Calculated properties

formula	symmetry	theory	mean bond length between the P site and its 5 nearest neighbours [Å]
LiPSe2	Cm	PBE	2.655
TaNb2PO10	Pm	r2SCAN	1.712
TaNbP2O10	Pm	r2SCAN	1.703